hafnium zirconium germanide Hf3Zr2Ge3 (space group P6_3/mcm), Sc_Zr, 1 in 8; r2SCAN; near-Fermi-level density of states (DOS, window half-width ≈ 0.4 eV): 0.473 states/eV per atom
IrSn2 intermetallic (space group Fm-3m), Ni_Sn, 1 in 16; PBEsol; near-Fermi-level density of states (DOS, window half-width ≈ 0.4 eV): 0.502 states/eV per atom